Calculations on the O_{N}-Mn_{Ga} complex in gallium nitride (most favourable atomic arrangement for each defect charge) with HSE06 (remark: not checked against measurements) yield a change in formation energy at a hydrostatic volume change of -1.5% (charge +1, Fermi level at the valence band top) of 34 meV, a change in formation energy at a hydrostatic volume change of +1.5% (charge +1, Fermi level at the valence band top) of -35 meV, a change in formation energy at -2% biaxial strain in the (001) plane (charge +1, Fermi level at the valence band top) of 254 meV, a change in formation energy at +2% biaxial strain in the (001) plane (charge +1, Fermi level at the valence band top) of -140 meV, a change in formation energy at -1% strain under uniaxial stress along [100] in the most favourable orientation (charge +1, Fermi level at the valence band top) of 74 meV and a change in formation energy at +1% strain under uniaxial stress along [100] in the most favourable orientation (charge +1, Fermi level at the valence band top) of -23 meV. Calculations on the Li_{i}-La_{Hf} complex in baddeleyite-type hafnium oxide (most favourable atomic arrangement for each defect charge) with HSE06 (remark: not checked against measurements) yield a change in formation energy at a hydrostatic volume change of -1.5% (charge 0) of 348 meV, a change in formation energy at a hydrostatic volume change of +1.5% (charge 0) of -366 meV, a change in formation energy at -2% biaxial strain in the (001) plane (charge 0) of 509 meV, a change in formation energy at +2% biaxial strain in the (001) plane (charge 0) of -562 meV, a change in formation energy at -1% strain under uniaxial stress along [100] (charge 0) of 121 meV and a change in formation energy at +1% strain under uniaxial stress along [100] (charge 0) of -128 meV.